formula & space group & case & theory & remark & result \\
\hline
LaAg2CdIn & P4/mmm & - & vdW-DF3-opt1 & - & ΔE$_{f}$ -0.2 eV atom⁻¹ \\
Ag$_{5}$InF$_{8}$ & I$\bar{4}$, no. 82 & neutral F interstitial, 28 atoms per supercell, pure elements as reference & SevenNet-0 (machine-learned potential) & - & formation energy E$_{f}$ -1.0 eV \\
Yb$_{5}$Au$_{3}$ & I4/mcm, no. 140 & neutral Au on the Yb site (4-fold site), 32-atom supercell & PBEsol & doubtful & average DOS within approximately ±0.4 eV of the Fermi level 6.306 states/eV per atom \\
SiSe$_{2}$ & P$\bar{4}$m2, no. 115 & atomically thin sheet, 1-layer-thick film & rVV10 & - & cleaving energy 0.3 J/m2 \\